First-principles data

| crystal | space group | method | result |
|---|---|---|---|
| orthorhombic Al9Co3Nd2 | Cmcm | r²SCAN | heat of formation -0.49 eV atom⁻¹ |
| cubic Sc2Pt2O7 | Fd-3m | HSE06 | calculated band gap 3.56 eV |